Simulation summary

When tetragonal Fe₅Co₄ (I4/mmm, tetragonal) is calculated with PBEsol, the softest optical mode frequency at q = 0 (negative if unstable) is 123.6 cm^-1. We ran r2SCAN+rVV10 on a sheet of MgPbBr4 (P2/m) (2 layers) and found that its EA is 3.49 eV. When La substituting for Ba in Ba3Cr2S6 (R-3c) (1 in 12) is calculated with HSE06 (remark: not the ground state), the calculated largest energy gap near the Fermi level is 1.636 eV, the calculated HOMO-LUMO gap is 1.636 eV, the net spin magnetic moment per cell is 25 Bohr magnetons and the max. atomic spin moment ms is 3.606 Bohr magnetons. When rhombohedral GaAl₃P₃Sb (R3m, rhombohedral) is calculated with GFN1-xTB (tight binding), the B0 is 71 GPa.